With BLYP+SOC, we obtain for Co1 Fe2 Pd3 (#123) an electronic density of states near the Fermi level (within about 0.2 eV) of 0.977 states/eV per atom, a largest atomic spin magnetic moment of 2.894 μB and a maximum absolute site-resolved orbital moment m_orb of 0.123 μB. With LDA (VWN), we obtain for RhZn (Pm-3m) an electronic density of states near the Fermi level (within about 0.2 eV) of 0.799 states/eV per atom and an average v_F of 4.645 10⁵ m/s. With r²SCAN, we obtain for the (110) surface plane of Al4 Co3 Cu1 (#10) (film 11.5 angstroms in thickness) an electronic density of states near the Fermi level (within about 0.2 eV) of 0.541 states/eV per atom. Calculations on Ag1 Ge2 Sr2 (#12) with GGA-PBEsol yield an electronic density of states near the Fermi level (within about 0.2 eV) of 0.403 states/eV per atom, an arithmetic mean of the Voigt and Reuss shear moduli of 29.31 GPa, an isotropic Young's modulus in the Voigt–Reuss–Hill (VRH) scheme of 71.26 GPa, a ν_H of 0.216, a polycrystalline longitudinal sound velocity of 3.788 km/s and an aggregate shear-wave velocity V_S of 2.280 km/s.